First-principles data

Formula  Space group  Theory  Theoretical widest gap near the Fermi level [eV]  Theoretical gap between filled and empty levels [eV]
Fr₂Pd₃Te₄  Fmmm, No. 69  HSE06  1.355  1.355
LaAlWO₆  P312, No. 149  HSE06  4.656  4.656